Calculated properties

## gaseous HfI2, name: hafnium diiodide
PBE0-D3(BJ)//ωB97X-D3(BJ) results
remark: not checked against measurements; probably a little low, as the bonds to iodine come out too short
vertical electron affinity: 1.31 eV
anion vertical detachment energy: 1.44 eV

## electron-induced loss of a singly charged chlorine cation from gas-phase CHCl3 leaving neutral CHCl2 and 2 free electrons
CCSD(T)//ωB97X-D3(BJ) results
thermochemical threshold energy at 0 K: 16.03 eV

## (110) face of bare molybdenum, ordered monolayer of the thiol C4H10S (R-SH → RS* + ½ H2, R = butyl), Γ = 3.58 molecules nm⁻², 1/cell
rev-vdW-DF2 results
remark: this kind of calculation missed its lab check
monolayer thickness (from the uncoated surface's top atom to the molecules', not counting H): 5.3 Å

## the reaction Al(hfac)I2* → AlI2* + hfac* on Al-terminated θ-CuAl2(001), hfac: hexafluoroacetylacetonate
harmonic transition-state theory on rev-vdW-DF2 results
remark: this method missed its lab check on barriers; an adsorbate has partly split
log10 of the forward rate constant in s⁻¹ (200 °C): 5.6
log10 of the forward rate constant in s⁻¹ (300 °C): 6.9
log10 of the forward rate constant in s⁻¹ (400 °C): 7.8

## clean TiN(100) slab versus an a-Si3N4 slab with mixed termination (4.3 NH2 + 4.3 NH per nm²), initial uptake of tricarbonyl(1,3-cyclohexadiene)ruthenium after the inhibitor acetylacetone (enol) (100 Pa; a full layer wherever it stays), precursor partial pressure 10 Pa
transition-state theory on r²SCAN+rVV10 (no better than guessing on published processes) results
remark: this method missed its lab check on sticking probabilities; first steps on ideal surfaces, not a film's selectivity; one patch of a glass that a learned potential made; the slab has a lower form; this approach missed its lab check on selectivity; uptake on TiN(100) may be too low
log10 of the uptake rate on TiN(100) over that on Si3N4 (150 °C): -22.9
log10 of the uptake rate on TiN(100) over that on Si3N4 (250 °C): -19.0
log10 of the uptake rate on TiN(100) over that on Si3N4 (350 °C): -16.3

## non-crystalline Ga-Zn oxide of metal composition Ga:Zn = 1:1, O atom (bonded to 1 Ga and 2 Zn; 3.19 Å from the defect) at interstitial H (charge +1; as a hydroxyl; nearest metals Zn at 2.4 Å, Zn at 2.4 Å, Zn at 2.5 Å, Ga at 2.6 Å and Ga at 2.7 Å)
HSE06 on r²SCAN geometries results
remark: such values missed their lab check; a learned potential made the glass; includes a lasting rearrangement of the glass
quadrupole coupling C_Q of ¹⁷O: 5.73 MHz

## gas-phase dissociation MoMeCl3⁺ → MoMeCl2⁺ + Cl
ωB97M-V//ωB97X-D3(BJ) results
remark: not checked against measurements
dissociation energy at 0 K: 3.61 eV

## isolated system of one neutral yttrium atom and one neutral gold atom, lowest electronic state found, relative to the separated-atom limit
scalar-relativistic r²SCAN results
remark: not checked against measurements
interaction energy (0.35 Å apart): 10405.2 eV
interaction energy (0.4 Å apart): 7167.7 eV
interaction energy (0.45 Å apart): 5026.4 eV
interaction energy (0.5 Å apart): 3566.8 eV
interaction energy (0.6 Å apart): 1927.2 eV
interaction energy (0.7 Å apart): 1122.0 eV

## low quartz (SiO2), Sc substitutional on Si (ScSi), ground-state structure at each charge state q
HSE06 results
remark: not checked against measurements
relaxation volume (charge 0): 23.1 Å³

## gas-phase dissociative electron attachment e⁻ + Ta(NEt)H3 → TaH3⁻ + NEt
CCSD(T)//ωB97X-D3(BJ) results
remark: not checked against measurements
thermochemical threshold energy at 0 K: 5.88 eV

## dissociative ionization of gaseous AcOH by electron impact to give CH3CO + OH⁺ + 2 e⁻, parent molecule: acetic acid
CCSD(T)//ωB97X-D3(BJ) results
thermochemical threshold energy at 0 K: 17.55 eV

## ZnO, C substitutional on Zn (CZn), defect charge +2, C in a relaxed off-site position, scattering by free carriers excluded, 1e20 defects per cm³, mean over crystal directions
r²SCAN + T-matrix and Boltzmann transport results
remark: this method missed its lab check on dopants that give free carriers; rough, as an atom is too loosely held to be harmonic
lattice thermal conductivity at 300 K (with only the defect's mass change): 42.7 W/(m K)

## ceria (CeO2) [No. 225], Ge dopant on a Ce site
G0W0@r²SCAN + r²SCAN relaxation energies results
remark: r2SCAN misplaces the host's 4f levels; the host's gap may be too narrow; the carriers probably lie mostly on the host's atoms; not converged with the cell's size; not checked against measurements
transition level above valence band (+3/+2): 0.50 eV

## SiH3Cl adsorbed on Ru/Si-terminated CsCl-type RuSi(110)
r²SCAN+rVV10//rev-vdW-DF2 results
remark: the same calculation in rev-vdW-DF2 missed its lab check; some starts fell apart, so it may be short-lived
adsorption energy (negative if bound): -1.90 eV
formation energy (against SiH4(g), HCl(g) and H2(g)): -2.69 eV

## V_O–F complex near the a-HfO2/a-InGa3Zn2O8 interface, 1.0 Å from interface 1 on the amorphous HfO2 side
HSE06 results
remark: one site in one model; includes a wider rearrangement of the stack; not checked against measurements
binding energy (positive if bound) relative to a free F atom (charge +1 before and after): 6.96 eV

## hydrolytic Si–N scission by the acid H3O⁺(aq) in a Si(NH2)2(OH)-N(SiH3)2 cluster representing silicon nitride, explicit solvation by 3 further H2O, 1 mol dm⁻³ etchant, by an associative mechanism
r²SCAN-D4/SMD//B3LYP-D4 results
remark: this method missed its lab check; the change with temperature is unreliable; probably overstates the barrier, as another protonated group would leave first; ωB97M-V's Si-N barriers are far below those from measured etch rates
log10 of the Eyring rate per bond in s⁻¹ (80 °C, 1 mol/L of etchant): 3.4
log10 of the Eyring rate per bond in s⁻¹ (160 °C, 1 mol/L of etchant): 4.8